Calculated properties

Formula & Symmetry & Case & Theory & Remark & Result & lab value \\
\hline
AsTeI & P-3m1 & - & r²SCAN+rVV10 with independent particles and HSE06's gap, where absorption reaches 1 per μm & by direct transitions alone, 0.18 eV above the indirect gap & E(α = 1 μm⁻¹) 1.50 eV & - \\
Sn2Sb2Te3Se2 & P-3m1 & - & r²SCAN+rVV10 & - & net magnetic moment μ 0.00 μB per atom & - \\
α-gallium(III) arsenate & - & - & r²SCAN+rVV10 & - & density 4.34 g/cc; cohesive energy E$_c$ 4.60 eV per atom & density 4.2 g/cm³ (hexagonal, calculated from X-ray cell) \\
β-TeO2 & Pbca & - & r²SCAN+rVV10 & - & pressure coefficient of the mean refractive index 40.79 10⁻³ per GPa; maximum stress-optic coefficient 46.76 per TPa; maximum acousto-optical figure of merit n⁶p²/(ρv³) for longitudinal sound waves 104.8 10⁻¹⁵ s³/kg; highest value of the Brillouin figure n⁷p²/(ρv) 1716.3 10⁻⁹ m² s/kg & - \\
LiWO$_2$N & Cc & - & r²SCAN+rVV10 & - & static ε$_r$ 24.7 & - \\
TiCoIrBe & F-43m & - & r2SCAN & - & formation energy per atom -0.62 eV per atom & - \\
RbNa3Mg4F12 & R32 & - & r2SCAN & - & volume per atom 11.9 Å3/atom & - \\
TlPb$_2$S$_2$Cl & Cmme & - & r²SCAN+rVV10 & - & volume per atom 27.8 Å3/atom & - \\
Sr$_2$PdH$_4$ & I4/mmm & temperature: 600, bands: hse06, doping: 20 & Boltzmann transport at a constant relaxation time (r²SCAN's bands fitted to HSE06's, with spin-orbit coupling) & - & CRTA Seebeck coefficient α at an n-type carrier density of 10²⁰ cm⁻³ and 600 K -280 μV K⁻¹; conductivity effective mass at an electron concentration of 10²⁰ cm⁻³ and 600 K 0.46 m0; N$_v$*K* for electrons (n = 10²⁰ cm⁻³, T = 600 K) 9.2; peak thermoelectric power factor (PF) for electrons at 600 K with a constant relaxation time of 10 fs 63.0 μW/(cm K²); (S²σ)_max for electron doping along the highest-PF axis (CRTA, τ = 10 fs, T = 600 K) 94.3 μW/(cm K²); thermoelectric power factor (PF) anisotropy ratio, best/worst axis, with electron doping optimized for the best axis (T = 600 K) 168.8 & - \\
Ta2BS2 & R-3m & - & r²SCAN+rVV10 & - & density 9.08 g/cc; cohesive energy E$_c$ 6.75 eV per atom; Fermi-level density of states 0.48 per eV per atom & - \\
sodium hexafluoroarsenate(V) (NaAsF$_6$) & P1 & - & r2SCAN & - & density 3.15 g/cc & - \\
Ge2Sb2TeSe2S2 & P-3m1 & - & r²SCAN, of the electrons alone, at long wavelengths & - & Δn 1.954; refractive index n 5.322 & - \\
Ta$_2$O$_4$(TeO$_3$) & C2 & - & HSE06 & - & calculated lowest direct bandgap 4.36 eV; calculated band gap in the presence of spin-orbit coupling 4.09 eV & - \\
rock-salt BaO & Fm-3m & - & r²SCAN with independent particles and HSE06's gap, at long wavelengths & - & long-wavelength birefringence in the independent-particle approximation 0.000; n(0) (IPA) 1.92 & refractive index 1.98 (at 589 nm, made by fusion) \\
K$_3$AgO & Pm-3m & - & r²SCAN+rVV10 & - & volume per atom 28.9 Å3/atom & - \\
LiRuAs & P4/nmm & - & r2SCAN & - & calculated electronic band gap 0.00 eV & - \\